Crystal	Space group	System	Method	Remark	Result
(100) KLiTe2Zn surface	I-4m2	13.0 Å film	PBEsol	-	theoretical smallest direct gap 1.313 eV
MoS6SnW	-	neutral S monovacancy (next to 1 Sn and 2 W) in a sheet, 27-atom cell	HSE12	doubtful: the k-mesh, or the interpolation on it, may be too coarse	electron affinity χ 4.6 eV